Calculated properties

r2SCAN on HSE06 geometries gives Mn on Hf's site in HfZrO4 (Pc) (polar orthorhombic phase, Hf and Zr in alternate (001) planes, charge +1, spin 2, about C1 symmetry, nucleus: Zr with 7 O at 2.02 to 2.33 Å, 3.28 Å from the atom with the most spin) (remark: hardly checked against measurements for such a metal; a state with opposed spins is lower; the ground state is unsure; the isotropic part lacks core polarization; in a test radical the isotropic part was over 25% off the all-electron value) a ⁹¹Zr dipolar hyperfine term T (A∥ = a_iso + 2T) of -0.43 MHz.
DD-r2SCAN predicts that V_N in c-boron nitride (total magnetic moment 1 μB for q = 0 and 0 μB for q = -1) (remark: a lower electronic state was found; such barriers missed their lab check, and real ones can be far lower) has an Eb,n (classical, CC diagram, q = 0 before capture) of 0.00 eV, a Marcus electron-capture barrier, q = 0 of 0.00 eV and a Marcus barrier for valence-band hole capture by the -1 charge state of 1.96 eV.
r²SCAN predicts that hcp Ru (10-13)[1-210] symmetric tilt grain boundary containing Ge (0.67 nm² per solute atom) (remark: this method missed its lab check) has a segregation energy at the most stable site, relative to a substitutional site in bulk Ru (negative = favorable segregation) of -0.77 eV.
r2SCAN+rVV10 gives the reaction Mg* + 2 F* + 2 N2H4(g) → Mg vacancy + MgF2(N2H4)2(g) at a top Mg atom (originally bonded to 5 F) on (110) surface of MgF2 (simulation cell with a 1.58 nm² cross-section parallel to the surface) (remark: not checked against measurements) a ΔE_rxn per atom removed (overall reaction) of 3.49 eV.
HSE06 on r2SCAN geometries predicts that an O atom (bonded to 3 Ga; 3.18 Å from the defect) at an O vacancy (charge 0; the missing O was bonded to 2 In and 1 Ga; nearest metals Ga at 1.4 Å, In at 2.1 Å, In at 2.5 Å, Ga at 2.9 Å and Ga at 3.3 Å) in amorphous In-Ga-O with In:Ga = 1:2 (remark: such values missed their lab check; a learned potential made the glass) has a nuclear quadrupole coupling constant C_Q of ¹⁷O of 6.01 MHz.
r2SCAN on PBEsol geometries gives randomly placed Ge atoms on Al sites in Al3Sc (Pm-3m) (12.0 per 100 lattice sites, or 16% of the Al sites) a g(EF), electronic density of states per atom at the Fermi level of 0.34 states/(eV atom).
r²SCAN gives He_i in dititanium nitride (P4_2/mnm) (a further low-energy site, He surrounded by 4 Ti and 4 N, offset 1.93 Å from the closest undisplaced Ti position) (remark: rough, from a coarse k-mesh) a trace of the relaxation volume tensor of 2.8 Å^3.
PBEsol ΔSCF on r2SCAN+rVV10 geometries gives a C atom (in a molecule with no bond to the surface; bonded to H and 2 C; one of 2 alike) of intact adsorbed thiophene on amorphous HfO2 surface with OH at an areal density of 6.7 nm⁻² (θ = 0.84 nm⁻²) (remark: its lab check passed, but had no case like this; one small patch, and a learned potential made the glass) a BE(C 1s) relative to E_vac of the surface prior to adsorption (single-line experimental calibration) of 289.42 eV.
TASK predicts that N on Si's site near the interface of SiO2 on Si(001) (model 2) (a-SiO2 side of interface 1, d = 0.8 Å) (remark: one site in one model; one charge is only metastable; includes a wider rearrangement of the stack; the same calculation in HSE06 missed its lab check) has an Et − Ev (0/-1), Si of -0.13 eV.
r2SCAN on r2SCAN+rVV10 geometries gives a C atom (in C7H10NZr; bonded to 2 H, N and Zr) of the adsorbed product of the step O-Zr(C5H5)(NMe2)2* → O-Zr(C5H5)(NMeCH2)* + HNMe2 (earlier: ZrCp(NMe2)3 binds at O-H and loses NMe2 as HNMe2) on hydroxylated monoclinic ZrO2(-111) surface (4.5 bridging OH/nm²) (θ = 0.75 nm⁻²) (remark: the product may have lower forms) a ground-state partial charge on C from Bader analysis of -0.03 e, a Bader charge of C with the core hole (hole charge included) of -0.85 e and an extra electrons in the adsorbate's Bader volumes with the core hole relative to the ground state (overestimate of charge transfer) of 0.22.
r²SCAN gives an In atom (with a share of the trapped electrons; neighbours O at 2.14, 2.15, 2.18 and 2.32 Å; nearest metal Ga at 2.59 Å; 2.27 Å from the defect) at an O vacancy holding one H (charge -1; as H on metal; the missing O was bonded to 2 In, 1 Ga and 1 Zn; nearest metals Zn at 2.0 Å, Ga at 2.1 Å, In at 2.3 Å, In at 2.5 Å and In at 3.2 Å) in a-InGaZnO (In:Ga:Zn = 3:1:1) (remark: such values missed their lab check, which had only other elements; a learned potential made the glass; it may ionize in a larger cell; metals trap two of the electrons, and in HSE06 such forms are almost never as stable as charge +1) a ¹¹⁵In quadrupole coupling C_Q (eQV_zz/h) of 353 MHz and an EFG asymmetry parameter η of 0.75.
rev-vdW-DF2 gives an ordered monolayer of the amine C12H27N (R-NH2 → RNH2*, R = dodecyl) on clean tantalum (110) surface (5.21 × 10¹⁴ molecules/cm², 2 per cell) (remark: not checked against measurements) a reaction energy per molecule relative to the uncoated surface and gas-phase molecules (negative = favorable) of -1.84 eV, a monolayer formation energy per unit area from the uncoated surface and the gas (negative if favourable) of -9.6 eV/nm² and a work function of the bare surface of 5.02 eV.
HSE06 on r2SCAN geometries predicts that GaAlAs2 (P-4m2) with Cd on 12.5% of the Al sites (1.4×10²¹ cm⁻³) (ordered alloy, periodic array of neutral dopants, at the undoped r2SCAN lattice, no spin-orbit coupling) (remark: this method missed its lab check) has an increase in the optical gap ΔEg,opt of 0.175 eV.
r2SCAN+rVV10 gives the ligand transfer O* + Hacac → O-H* + acac*, which hands acac to a top La atom (originally bonded to 6 O) on bare hexagonal La2O3(0001) (1.20 nm² cell) an equilibrium length of the newly formed O-La bond in the optimized product structure of 2.50 Å and an equilibrium length of the newly formed H-O bond in the optimized product structure of 0.97 Å.
r²SCAN predicts that the (110) surface of NiSi (Pnma) (MnP-type structure, axes b < a < c, 16.8 Å slab, relaxed in the 1×1 cell, a corrugated cut whose sides interlock by 0.40 Å, with Si outermost on both sides, for the Si atom 0.61 Å below the outermost atom) has an out-of-plane displacement Δz from the bulk site (positive outward) of 0.09 Å, a magnitude of the lateral shift from the unrelaxed bulk position of 0.10 Å, a partial charge from Bader analysis of 0.38 e and a d_min(Si-Ni) of 2.242 Å.
LAK on r2SCAN geometries predicts that an In atom (with a share of the trapped electrons; neighbours O at 2.18, 2.18 and 2.24 Å; nearest metal Zn at 2.56 Å; 1.91 Å from the defect) at an O vacancy holding one H (charge -1; as H on metal; the missing O was bonded to 2 In and 2 Zn; nearest metals Zn at 1.9 Å, In at 1.9 Å, Zn at 2.4 Å, In at 2.6 Å and Zn at 3.0 Å) in amorphous In-Zn oxide (In:Zn = 1:2) (remark: such values missed their lab check, which had only other elements; a learned potential made the glass; it may ionize in a larger cell; metals trap two of the electrons, and in HSE06 such forms are almost never as stable as charge +1) has a ¹¹⁵In quadrupole coupling C_Q (eQV_zz/h) of 418 MHz and an EFG asymmetry parameter η of 0.55.
r²SCAN predicts that an O atom (bonded to 1 In, 1 Ga and 1 Zn; 2.73 Å from the defect) at an O vacancy (charge 0; the missing O was bonded to 3 In; nearest metals In at 1.4 Å, In at 2.1 Å, In at 2.2 Å, Ga at 3.1 Å and Zn at 3.3 Å) in amorphous In-Ga-Zn oxide (In:Ga:Zn = 2:3:1) (remark: such values missed their lab check; a learned potential made the glass) has a nuclear quadrupole coupling constant C_Q of ¹⁷O of 5.37 MHz and an EFG asymmetry parameter η of 0.43.
HSE gives an O vacancy near the interface of amorphous La2O3 on amorphous SiO2 (4.9 Å into the amorphous La2O3 from interface 2, at a site bonded to 4 La) (remark: one site in one model; shallow levels aren't counted; the defect moves or rebonds away from this site; a lower structure may be missing) a preferred charge state for a Fermi level at the valence band top of amorphous La2O3 of 2 e and a defect charge state with the Fermi level at the conduction band edge of amorphous La2O3 of 0.00 e.
HSE gives Cr_Ga in gallium monoarsenide (charge 0, spin 3/2, about C3v symmetry, nucleus: Ga with 4 As at 2.45 to 2.47 Å, 3.99 Å from the atom with the most spin, mean of 6 alike) (remark: the isotropic part lacks core polarization) a principal value of A(⁶⁹Ga) closest to zero of 20.5 MHz, a ⁶⁹Ga A-tensor eigenvalue of intermediate magnitude of 20.9 MHz and a largest-magnitude principal value of the ⁶⁹Ga hyperfine tensor of 21.7 MHz.
ωB97M-V//r2SCAN+rVV10 gives the etch step (*O)2SiF2 + HF(g) + H2O(g) → (*O)SiF3 + *OH + H2O(g) (HF breaking the Si-O back bond, with H2O as the proton's relay; once the site has reacted with 1 HF) on amorphous SiO2 with 4.1 OH per nm² (at a site where one Si atom starts bonded to F at 1.57, F at 1.58, O at 1.59, O at 1.61 Å, 1.45 nm² cell) (remark: r2SCAN+rVV10 missed its lab check on barriers; one patch of a glass that a learned potential made; one site of one small amorphous model; the surface is metastable, as it has a lower form) a transition-state energy relative to the adsorbed products of 0.41 eV.
LC-ωPBE-D3(BJ)/SMD//B3LYP-D4 gives the combined attack of HF and H3O⁺ on a NbO(OH)2-ONbO(OH)2 cluster representing Nb2O5 with Nb–O bond rupture in aqueous medium (with 3 extra waters treated explicitly, 1 mol L⁻¹ preassembled etchant, metal first coordinates the incoming group) (remark: this method missed its lab check; includes the metal's uptake of water; the metal may hold too few waters; forms with a further bridge, which can be much lower, were left out) a ΔG_TS1 referenced to the separate reactants (Nb–F bond making and H transfer, T = 25 °C) of -25.5 kJ/mol, a G(intermediate) − G(separated reactants) at 25 °C (bond intact, new non-aqua ligand on the metal) of -85.5 kJ/mol, a ΔG of TS2 vs. separated reactants (Nb–O cleavage, 25 °C) of -50.1 kJ/mol and a ΔG of the product complex vs. separated reactants (25 °C) of -72.5 kJ/mol.
transition-state theory on r2SCAN+rVV10 predicts that the reaction O-GaEt2* + H2O → O-GaEt(OH)* + C2H6 (co-reactant's ligand exchange; following O-H* + GaEt3 → O-GaEt2* + C2H6; the grafted Ga is bonded to one O and one OH of the surface) on hydroxylated α-Al2O3(0001) with 15.3 bridging OH per nm² (calculated in a cell of 1.37 square nanometers) (remark: this method missed its lab check on barriers) has a log10 of the reaction rate per free site (s⁻¹) from the gas phase at 1 Torr and 100 °C of -2.0, a log10 of the reaction rate per free site (s⁻¹) from the gas phase at 1 Torr and 200 °C of -1.0, a log10 of the reaction rate per free site (s⁻¹) from the gas phase at 1 Torr and 300 °C of -0.4, a log10 of the reaction rate per free site (s⁻¹) from the gas phase at 1 Torr and 400 °C of 0.1, a log10 of the rate constant (s⁻¹) for reaction from the adsorbed state at 100 °C of -0.3 and a log10 of the rate constant (s⁻¹) for reaction from the adsorbed state at 200 °C of 2.7.
rev-vdW-DF2//r2SCAN+rVV10 predicts that N2H4 on defective single-layer MoS2 (unsupported), with 1 in 16 S sites of the top S layer vacant (associative (non-dissociative) adsorption at 0.72 nm⁻²) (remark: not checked against measurements) has an E_slab+ads − E_slab − E_ads,free of -0.40 eV.
rev-vdW-DF2 predicts that atomically adsorbed hydrogen on I-covered RuAl(100) (Al-terminated, initial I coverage 5.6 per nm²) (1.07 nm² of surface per periodic cell) has a d_min(H–Ru), adsorbate H to surface Ru of 1.66 Å.